Simulation summary

Within r2SCAN, cubic SrZr₃O₄F₆ [Fm3̄m] (calculated at 600 K) is found to have a third-order anharmonic force in classically sampled thermal configurations as a percent of the harmonic force of 18, a 4ph percentage of the scattering rate of heat-carrying modes of 14 and an off-diagonal contribution to lattice thermal conductivity in percent of 36.
orthorhombic Gd₄GeO₈ [Pnma] was studied in r2SCAN, where its u_rms(Gd) along a at 298 K equals 0.079 angstrom, its RMS atomic displacement (Gd, b axis, 298 K) equals 0.065 angstrom, its 298 K rms displacement ⟨u_c²⟩^(1/2) of gadolinium atoms equals 0.068 angstrom, its u_rms(Ge) along a at 298 K equals 0.077 angstrom, its RMS atomic displacement (Ge, b axis, 298 K) equals 0.066 angstrom and its 298 K rms displacement ⟨u_c²⟩^(1/2) of germanium atoms equals 0.063 angstrom.